[G0W0+BSE] In2Hf2O7 (space group C2/m): 589 nm refractive index with excitonic contributions included = 2.057
[HSE06+BSE] Mg3S2Se (space group #9): 589 nm refractive index with excitonic contributions included = 2.253